Calculated properties

Crystal; Space group; Theory; Volume per atom [Å^3/atom]
BaY₂O₄; No. 62; r2SCAN; 15.6